{"formula": "As2Te2Se", "sg": "R-3m", "case": "temperature: 900, bands: hse06, carriers: electrons, doping: 19", "xc": "r2SCAN's bands fitted to HSE06's (with spin-orbit coupling)", "Eg used (HSE06+SOC) [eV]": 0.62}
{"formula": "Cu2HgSiTeS3", "sg": "Cm", "xc": "r2SCAN's bands fitted to HSE06's (with spin-orbit coupling)", "Eg used (HSE06+SOC) [eV]": 1.21}
{"formula": "BiInNi₂Th₂", "sg": "I4̄2d", "case": "temperature: 900, bands: hse06, carriers: electrons, doping: 19", "xc": "r2SCAN's bands fitted to HSE06's (with spin-orbit coupling)", "Eg used (HSE06+SOC) [eV]": 0.09}
{"formula": "SnCu₂BaTe₂Se₂", "sg": "P3₁21", "case": "temperature: 600, bands: hse06, carriers: electrons, doping: 19", "xc": "r2SCAN's bands fitted to HSE06's (with spin-orbit coupling)", "Eg used (HSE06+SOC) [eV]": 1.04}
{"formula": "YScTe3Se", "sg": "P-1", "case": "temperature: 600, bands: hse06, carriers: electrons, doping: 19", "xc": "r2SCAN's bands fitted to HSE06's (with spin-orbit coupling)", "Eg used (HSE06+SOC) [eV]": 0.72}
{"formula": "BiInSe3", "sg": "R3m", "xc": "r2SCAN's bands fitted to HSE06's (with spin-orbit coupling)", "Eg used (HSE06+SOC) [eV]": 0.64}
{"formula": "MgBa₃Te₂S₃", "sg": "P6₃/m", "case": "temperature: 600, bands: hse06, carriers: electrons, doping: 19", "xc": "r2SCAN's bands fitted to HSE06's (with spin-orbit coupling)", "Eg used (HSE06+SOC) [eV]": 0.70}
{"formula": "MgTe₉", "sg": "C2", "case": "temperature: 600, bands: hse06, carriers: holes, doping: 19", "xc": "r2SCAN's bands fitted to HSE06's (with spin-orbit coupling)", "Eg used (HSE06+SOC) [eV]": 1.00}
{"formula": "AuYTe₂", "sg": "P3m1", "case": "temperature: 900, bands: hse06, carriers: holes, doping: 19", "xc": "r2SCAN's bands fitted to HSE06's (with spin-orbit coupling)", "Eg used (HSE06+SOC) [eV]": 1.00}
{"formula": "As₄S₃", "sg": "R3m", "case": "temperature: 600, bands: hse06, carriers: holes, doping: 21", "xc": "r2SCAN's bands fitted to HSE06's (with spin-orbit coupling)", "Eg used (HSE06+SOC) [eV]": 2.61}
{"formula": "Sb₂TeSe₂", "sg": "P3̄m1", "case": "temperature: 600, bands: hse06, carriers: holes, doping: 19", "xc": "r2SCAN's bands fitted to HSE06's (with spin-orbit coupling)", "Eg used (HSE06+SOC) [eV]": 0.66}
{"formula": "Pb₂P₂Se₆", "sg": "R3̄", "case": "temperature: 600, bands: hse06, carriers: holes, doping: 19", "xc": "r2SCAN's bands fitted to HSE06's (with spin-orbit coupling)", "Eg used (HSE06+SOC) [eV]": 1.79}
{"formula": "La3Au3Bi2Sb2", "sg": "I213", "case": "temperature: 900, bands: hse06, carriers: holes, doping: 19", "xc": "r2SCAN's bands fitted to HSE06's (with spin-orbit coupling)", "Eg used (HSE06+SOC) [eV]": 0.57}
{"formula": "ordered Cd₀.₅Zn₀.₅As₂", "sg": "F222", "case": "temperature: 600, bands: hse06, carriers: electrons, doping: 19", "xc": "r2SCAN's bands fitted to HSE06's (with spin-orbit coupling)", "Eg used (HSE06+SOC) [eV]": 1.12}
{"formula": "half-Heusler PbPtZr", "case": "temperature: 900, bands: hse06, carriers: holes, doping: 19", "xc": "r2SCAN's bands fitted to HSE06's (with spin-orbit coupling)", "Eg used (HSE06+SOC) [eV]": 0.97}
{"formula": "Cd2AuGaTe4", "sg": "I-42m", "case": "temperature: 600, bands: hse06, carriers: holes, doping: 19", "xc": "r2SCAN's bands fitted to HSE06's (with spin-orbit coupling)", "Eg used (HSE06+SOC) [eV]": 0.68}
{"formula": "Zn₂HgSb₃", "sg": "P2₁/c", "xc": "r2SCAN's bands fitted to HSE06's (with spin-orbit coupling)", "Eg used (HSE06+SOC) [eV]": 0.55}
{"formula": "Ce₃La₇Ca₃N₁₃", "sg": "R3", "case": "temperature: 600, bands: hse06, carriers: electrons, doping: 19", "xc": "r2SCAN's bands fitted to HSE06's (with spin-orbit coupling)", "Eg used (HSE06+SOC) [eV]": 1.67}
{"formula": "schafarzikite-type MgSb₂O₄", "case": "temperature: 900, bands: hse06, carriers: electrons, doping: 19", "xc": "r2SCAN's bands fitted to HSE06's (with spin-orbit coupling)", "Eg used (HSE06+SOC) [eV]": 3.40}
{"formula": "Bi₂SnMg₄Ca", "sg": "Amm2", "xc": "r2SCAN's bands fitted to HSE06's (with spin-orbit coupling)", "Eg used (HSE06+SOC) [eV]": 0.12}
{"formula": "alpha-GeSe", "sg": "Pnma", "case": "temperature: 600, bands: hse06, carriers: electrons, doping: 19", "xc": "r2SCAN's bands fitted to HSE06's (with spin-orbit coupling)", "Eg used (HSE06+SOC) [eV]": 1.34}
{"formula": "CdInAsS", "sg": "R3m", "xc": "r2SCAN's bands fitted to HSE06's (with spin-orbit coupling)", "Eg used (HSE06+SOC) [eV]": 0.88}
{"formula": "ordered CdSb₀.₅As₀.₅", "sg": "P2₁2₁2₁", "case": "temperature: 600, bands: hse06, carriers: electrons, doping: 19", "xc": "r2SCAN's bands fitted to HSE06's (with spin-orbit coupling)", "Eg used (HSE06+SOC) [eV]": 0.35}
{"formula": "Sn3As4", "sg": "P-43m", "case": "temperature: 900, bands: hse06, carriers: electrons, doping: 19", "xc": "r2SCAN's bands fitted to HSE06's (with spin-orbit coupling)", "Eg used (HSE06+SOC) [eV]": 1.02}
{"formula": "Cu2WO4", "sg": "P-1", "xc": "r2SCAN's bands fitted to HSE06's (with spin-orbit coupling)", "Eg used (HSE06+SOC) [eV]": 2.29}
{"formula": "Te₅S", "sg": "C2", "case": "temperature: 300, bands: hse06, carriers: holes, doping: 19", "xc": "r2SCAN's bands fitted to HSE06's (with spin-orbit coupling)", "Eg used (HSE06+SOC) [eV]": 0.81}
{"formula": "BaSe₂", "sg": "C222₁", "case": "temperature: 600, bands: hse06, carriers: electrons, doping: 19", "xc": "r2SCAN's bands fitted to HSE06's (with spin-orbit coupling)", "Eg used (HSE06+SOC) [eV]": 1.58}
{"formula": "α-MoTe₂", "xc": "r2SCAN's bands fitted to HSE06's (with spin-orbit coupling)", "Eg used (HSE06+SOC) [eV]": 1.16}
{"formula": "GaSiO2N", "sg": "C2/m", "case": "temperature: 300, bands: hse06, carriers: electrons, doping: 19", "xc": "r2SCAN's bands fitted to HSE06's (with spin-orbit coupling)", "Eg used (HSE06+SOC) [eV]": 5.07}
{"formula": "Au₂PdSiSe₄", "sg": "Ibam", "case": "temperature: 900, bands: hse06, carriers: holes, doping: 19", "xc": "r2SCAN's bands fitted to HSE06's (with spin-orbit coupling)", "Eg used (HSE06+SOC) [eV]": 1.36}
{"formula": "Sn₂GeTe₃", "sg": "Pnma", "xc": "r2SCAN's bands fitted to HSE06's (with spin-orbit coupling)", "Eg used (HSE06+SOC) [eV]": 0.67}
{"formula": "SrGa2P2", "sg": "P2/m", "case": "temperature: 900, bands: hse06, carriers: holes, doping: 19", "xc": "r2SCAN's bands fitted to HSE06's (with spin-orbit coupling)", "Eg used (HSE06+SOC) [eV]": 1.04}